Calculated properties

| Formula | Space group | Theory | Result |
|---|---|---|---|
| Zn2Ni9Y | No. 166 | r2SCAN | volume 12.5 Å³/atom |
| RbCrCl3 | C2/c | r2SCAN+U+rVV10 | field gradient Vzz (Rb) 2.37 ×10²¹ V/m²; field gradient's asymmetry (Rb) 0.70; quadrupole coupling size (Rb) 7.66 MHz; highest NQR line (Rb) 4.13 MHz |
| NbLa2RbO6 | No. 12 | r2SCAN | distance to the next valence band 0.00 eV |
| La2Cu2AsO2Se | P4mm | r2SCAN | quadrupole coupling size (As) 100 MHz; highest NQR line (As) 50.2 MHz; field gradient Vzz (O) 0.77 ×10²¹ V/m²; field gradient's asymmetry (O) 0.10; quadrupole coupling size (O) 0.478 MHz; highest NQR line (O) 0.143 MHz |